Simulation summary

ordered In0.25Ga0.75Sb (space group P-4m2, No. 115) by DFT-PBEsol -> formation energy -0.09 eV per atom
MgSnO3 (space group R3m) by DFT-PBE -> formation energy -1.68 eV per atom